InGaZnO4 in the amorphous state, O atom (neighbours Zn at 1.94 Å (which has 3 O), Zn at 1.98 Å (4 O), Zn at 2.01 Å (3 O), Zn at 2.04 Å (5 O); 2.34 Å from the defect) at an O vacancy (charge +1; the missing O was bonded to 1 In, 1 Ga and 2 Zn; nearest metals Zn at 1.6 Å, Ga at 1.9 Å, Zn at 2.3 Å, In at 3.0 Å and Ga at 3.2 Å)
functional: HSE06 on r2SCAN geometries
remark: not checked against measurements; a learned potential made the glass; the structure isn't a minimum in HSE06; this form is never the stable one in HSE06
isotropic hyperfine interaction constant of the ¹⁷O nucleus: -72.0 MHz
¹⁷O hyperfine principal value (smallest in magnitude): -63.1 MHz
¹⁷O hyperfine principal value (intermediate in magnitude): -63.7 MHz
¹⁷O hyperfine principal value (largest in magnitude): -89.3 MHz